Calculations on Bi_{Sn} in Ni6SnSe2 (Cm, monoclinic) (1 in 4) with PBEsol yield a near-Fermi-level density of states (DOS, window half-width ≈ 0.4 eV) of 0.746 states/eV per atom.